First-principles data

GGA-PBEsol predicts that trigonal K2PtC2 (P-3m1) (biaxially strained by -2% in the (0001) plane) has an energy relative to the unstrained cell of 3.869 meV/atom and a mean in-plane stress, positive in tension of -1.296 GPa. PET-OMat-S (machine-learned potential) predicts that monoclinic MoCr3O8 (P2/m) (under uniaxial strain of -1.6% in the [001] direction) has an energy relative to the unstrained cell of 0.883 meV/atom and a uniaxial stress, positive in tension of -1.734 GPa. SevenNet-0+D3(BJ) (machine-learned potential) predicts that Pt3Ta2Se8 (Pbam) (-3% biaxial strain in the (001) plane) has an energy relative to the unstrained cell of 11.88 meV/atom and a mean in-plane stress, positive in tension of -3.213 GPa. GGA-PBEsol predicts that tetragonal Sc2AgCuCl8 (P-4) (biaxially strained by +4.5% in the (110) plane) has an energy relative to the unstrained cell of 3.553 meV/atom and a mean in-plane stress, positive in tension of 0.523 GPa. PET-OMat-S (machine-learned potential) predicts that trigonal Ge5Si2C (P3m1) ((0001)-plane biaxial strain: +1%, cell clamped out of plane) has an energy relative to the unstrained cell of 2.207 meV/atom and a mean in-plane stress, positive in tension of 1.738 GPa. MACE-MPA-0 (machine-learned potential) gives W6RhPt (P4/mmm) (+2% biaxial strain in the (001) plane, other dimensions held) an energy relative to the unstrained cell of 20.95 meV/atom and a mean in-plane stress, positive in tension of 10.11 GPa. rigid-ion Morse (force field) gives monoclinic ordered Ba0.5Sr0.5TiO3 (Cm) (under uniaxial strain of -1% in the [010] direction) (remark: doubtful) an energy relative to the unstrained cell of 0.563 meV/atom and a uniaxial stress, positive in tension of -1.486 GPa. GFN1-xTB (tight binding) predicts that rock-salt PbSe (Fm-3m) (+2% uniaxial strain along [110]) has an energy relative to the unstrained cell of 2.111 meV/atom and a uniaxial stress, positive in tension of 1.321 GPa. r²SCAN gives NaLaTi2O6 (P4/mmm) (+2% biaxial strain in the (110) plane, other dimensions held) an energy relative to the unstrained cell of 12.35 meV/atom and a mean in-plane stress, positive in tension of 8.499 GPa. GGA-PBEsol gives tetragonal KLaHfSnO6 (P4mm) (biaxially strained by +2.4% in the (001) plane) an energy relative to the unstrained cell of 14.63 meV/atom and a mean in-plane stress, positive in tension of 7.253 GPa. MACE-MPA-0 (machine-learned potential) gives cubic LiAg7 (Fm-3m) (+3% shear deformation between [001] and [110]) an energy relative to the unstrained cell of 1.999 meV/atom and a shear stress of 1.204 GPa. SevenNet-0 (machine-learned potential) gives HfO2 (Pca21) (+2% biaxial strain in the (001) plane) an energy relative to the unstrained cell of 11.26 meV/atom and a mean in-plane stress, positive in tension of 7.439 GPa. MACE-MPA-0 (machine-learned potential) predicts that trigonal ordered Hg0.25Zn0.75S0.75Se0.25 (P3m1) (under uniaxial strain of +3% in the [1-100] direction) has an energy relative to the unstrained cell of 4.103 meV/atom and a uniaxial stress, positive in tension of 1.952 GPa. GGA-PBE predicts that B2 caesium chloride (biaxially strained by -0.75% in the (111) plane) has an energy relative to the unstrained cell of 0.369 meV/atom and a mean in-plane stress, positive in tension of -0.157 GPa. PET-OMAD-S+D3(BJ) (machine-learned potential) predicts that rhombohedral ordered Sc0.6Al0.4N (R-3m) (biaxially strained by +1.2% in the (0001) plane) has an energy relative to the unstrained cell of 4.530 meV/atom and a mean in-plane stress, positive in tension of 6.089 GPa. SevenNet-0 (machine-learned potential) gives monoclinic FeNi5O6 (C2/m) ((001)-plane biaxial strain: +2%, cell clamped out of plane) (remark: not the ground state) an energy relative to the unstrained cell of 7.459 meV/atom and a mean in-plane stress, positive in tension of 6.305 GPa. GFN1-xTB (tight binding) gives trigonal TiO2 (titanium(IV) oxide) (P3_121) (biaxially strained by +2% in the (0001) plane) an energy relative to the unstrained cell of 2.505 meV/atom and a mean in-plane stress, positive in tension of 1.181 GPa. GGA-PBEsol predicts that orthorhombic ordered In0.75Ga0.25As (Pmm2) (biaxially strained by -1% in the (001) plane) has an energy relative to the unstrained cell of 1.575 meV/atom and a mean in-plane stress, positive in tension of -0.849 GPa. GFN1-xTB (tight binding) gives trigonal In3P2As (P3m1) (biaxially strained by -1% in the (0001) plane) an energy relative to the unstrained cell of 1.788 meV/atom and a mean in-plane stress, positive in tension of -1.079 GPa. revPBE+D3 predicts that trigonal Sr2CaO3 (P-3m1) (biaxially strained by +2.4% in the (0001) plane) has an energy relative to the unstrained cell of 10.39 meV/atom and a mean in-plane stress, positive in tension of 4.125 GPa. r²SCAN predicts that cubic Cs2SnI6 (dicesium tin hexaiodide) (Fm-3m) (under uniaxial strain of +2% in the [001] direction) has an energy relative to the unstrained cell of 0.553 meV/atom and a uniaxial stress, positive in tension of 0.196 GPa. PBE+U predicts that tetragonal CuTlSe2 (I-42d) (biaxially strained by -0.75% in the (001) plane) has an energy relative to the unstrained cell of 0.501 meV/atom and a mean in-plane stress, positive in tension of -0.392 GPa. DFT-LDA predicts that CsNaCl2 (R-3m) (+1.5% biaxial strain in the (0001) plane) has an energy relative to the unstrained cell of 1.069 meV/atom and a mean in-plane stress, positive in tension of 0.390 GPa. MACE-MPA-0 (machine-learned potential) predicts that a sheet of WSeTe (+3% biaxial strain in its plane) has an energy relative to the unstrained cell of 26.62 meV/atom and a mean in-plane stress, positive in tension of 3.988 N/m.